| Compound | Space group | Case | Method | E_vac − EF [eV] |
|---|---|---|---|---|
| GaSrZn (100) surface | Imm2, no. 44 | slab thickness = 9.2 Å | r²SCAN+SOC | 3.36 |
| TaNbW4 | P-3m1 | (11-20) surface, 9.0 Å film | LDA | 4.54 |
| Cu₂GaY₂ (100) surface | Immm, no. 71 | slab thickness = 8.2 Å | PBEsol | 3.62 |
| AuCNb₂ (112̄0) surface | R3m, no. 160 | slab thickness = 6.2 Å | PBEsol | 3.55 |
| IrLiMnO₆ (112̄0) surface | P312, no. 149 | slab thickness = 7.5 Å | PBEsol | 6.30 |
| AgPd₅ (101) surface | P4/mmm, no. 123 | slab thickness = 10.7 Å | r2SCAN | 4.78 |
| B₂HfNi₂ (100) surface | I4/mmm, no. 139 | slab thickness = 8.5 Å | r2SCAN | 4.47 |
| Bi₂Ca₃HNa (100) surface | Immm, no. 71 | slab thickness = 6.9 Å | HISS+SOC | 3.39 |
| AlLa₆Te₂ (101̄0) surface | P6̄2m, no. 189 | slab thickness = 14.9 Å | PBEsol | 2.97 |
| HfNbS₈Zr₂ | C2/m, no. 12 | nanosheet, 2 monolayers | LDA | 5.74 |
| tungsten dinitride (WN₂) | P6₄22, no. 181 | (112̄0) face, slab thickness = 9.7 Å | r²SCAN+D3(BJ) | 5.33 |
| SrNiAs2 | Cmcm | (100) surface, 8.7 Å film | PBEsol | 3.60 |